Simulation summary

wurtzite-derived ZnSiN2, at 300 K
functional: r2SCAN
100 × F_cubic/F_harmonic at classical thermal displacements: 12
four-phonon share of heat-carrying phonon scattering in per cent: 4
percent of lattice heat conduction due to interband phonon tunneling: 0.00

FeI3O9 [#173], at 600 K
functional: r2SCAN
100 × F_cubic/F_harmonic at classical thermal displacements: 24
four-phonon share of heat-carrying phonon scattering in per cent: 17
percent of lattice heat conduction due to interband phonon tunneling: 48

V2Si2O7 [#2], at 300 K
functional: r2SCAN+U
100 × F_cubic/F_harmonic at classical thermal displacements: 13
four-phonon share of heat-carrying phonon scattering in per cent: 16
percent of lattice heat conduction due to interband phonon tunneling: 6

Cr4GaAgS8 [#216], at 600 K
functional: r2SCAN
100 × F_cubic/F_harmonic at classical thermal displacements: 24
four-phonon share of heat-carrying phonon scattering in per cent: 14
percent of lattice heat conduction due to interband phonon tunneling: 5

PtRb2Se2 [#71], at 300 K
functional: r2SCAN+rVV10
100 × F_cubic/F_harmonic at classical thermal displacements: 21
four-phonon share of heat-carrying phonon scattering in per cent: 12
percent of lattice heat conduction due to interband phonon tunneling: 3

NbZnLaBaO6 [#1], at 300 K
functional: r2SCAN
100 × F_cubic/F_harmonic at classical thermal displacements: 15
four-phonon share of heat-carrying phonon scattering in per cent: 8
percent of lattice heat conduction due to interband phonon tunneling: 24

Ni3Ba2F10 [#12], at 300 K
functional: r2SCAN+U
100 × F_cubic/F_harmonic at classical thermal displacements: 22
four-phonon share of heat-carrying phonon scattering in per cent: 23
percent of lattice heat conduction due to interband phonon tunneling: 37

SnP2O7 [#2], at 600 K
functional: r2SCAN
100 × F_cubic/F_harmonic at classical thermal displacements: 18
four-phonon share of heat-carrying phonon scattering in per cent: 39
percent of lattice heat conduction due to interband phonon tunneling: 31

TiMnSm2O6 [#14], at 300 K
functional: r2SCAN+U
100 × F_cubic/F_harmonic at classical thermal displacements: 15
four-phonon share of heat-carrying phonon scattering in per cent: 9
percent of lattice heat conduction due to interband phonon tunneling: 12

ordered Ga0.125Al0.875N [#8], at 300 K
functional: r2SCAN
100 × F_cubic/F_harmonic at classical thermal displacements: 12
four-phonon share of heat-carrying phonon scattering in per cent: 2

Hf2N2Se [#194], at 600 K
functional: r2SCAN
100 × F_cubic/F_harmonic at classical thermal displacements: 18
four-phonon share of heat-carrying phonon scattering in per cent: 10
percent of lattice heat conduction due to interband phonon tunneling: 2

RhCrBr6 [#5], at 300 K
functional: r2SCAN+U+rVV10
100 × F_cubic/F_harmonic at classical thermal displacements: 17
four-phonon share of heat-carrying phonon scattering in per cent: 7
percent of lattice heat conduction due to interband phonon tunneling: 1